Calculated properties

| Compound | Symmetry | Case | Method | Remark | Result |
|---|---|---|---|---|---|
| Pt₄LuY₃Li₄Ge₄ | #215 | - | r2SCAN | doubtful: the cell isn't fully relaxed | mean electron effective mass 0.50 m_e |
| Zr2PS2 | R-3m | sheet, 2 layers | r2SCAN | - | density of states within about 0.2 eV of the Fermi level 0.371 states/eV per atom |
| CsLaTe2 | R-3m | (11-20) surface, 7.0 Å film | PBEsol | - | ionization energy 3.93 eV |
| Sn₄TaS₅Se₅ | #8 | 2D sheet, 2L | SG4 | doubtful | work function 5.29 eV |
| MoTi₃ | #74 | - | PBEsol | - | lattice constant a 6.396 Å; lattice constant b 6.401 Å; lattice constant c 6.207 Å; density 6.262 g/cm³; mean distance to the nearest neighbour 2.721 Å; shortest distance between two atoms 2.713 Å |
| TiHf₂S₆ | - | neutral V(S) defect in a sheet, supercell of 36 atoms | PBEsol | doubtful: the moment doesn't fit the electron count, so bands are partly filled on this k-mesh | theoretical widest gap near the Fermi level 0.882 eV; theoretical gap between filled and empty levels 0.000 eV |
| Al₅NiRh₆ | #65 | Ge(Al) defect (site 1 of 3), 1/15 substitution | PBEsol | - | density of states within about 0.4 eV of the Fermi level 0.557 states/eV per atom; spin polarisation near the Fermi level -21.04 %; net spin moment of the cell 1.901 μB; largest spin moment on one atom 0.414 μB |
| WCr2 | - | (001) film, about 13 Å thick | r2SCAN | doubtful | density of states within about 0.2 eV of the Fermi level 0.590 states/eV per atom; spin polarisation near the Fermi level 25.78 %; largest spin moment on one atom 2.808 μB |
| Ca₂SnO₄ (dicalcium stannate) | #55 | Y(Sn) defect, 1/4 substitution | PBEsol | - | substitution energy -2.09 eV |
| delta′-strontium metasilicate | - | B(Si) defect (site 1 of 2), 1/8 substitution | HSE06 | - | theoretical widest gap near the Fermi level 3.716 eV; theoretical gap between filled and empty levels 2.668 eV; net spin moment of the cell 1 μB; largest spin moment on one atom 0.386 μB |
| NiFe₂Mn | #139 | neutral V(Fe) defect, 36-atom host supercell, chemical potentials taken from the elemental phases | r2SCAN | doubtful: it relaxed to a cell whose proportions differ from the given one's by over 8% | formation energy 1.81 eV |
| IrSc₂Lu₄O₁₂ | #1 | - | optB88-vdW | doubtful: it includes the strain energy of another functional's geometry | energy of mixing from Sc6IrO12 and Lu6IrO12 in the R-3 structure 5.202 meV/atom |